First-principles data

Within HSE, ordered PbZnS1.5Te0.5 (space group Pm) (with the lattice vectors of Pb2Cd2S3Te) (remark: without LO-TO splitting) is found to have a highest zone-center phonon frequency of 277 cm⁻¹.
Within AM05, CaMgSe2 (space group R-3m) is found to have a mean electron effective mass of 0.41 electron masses.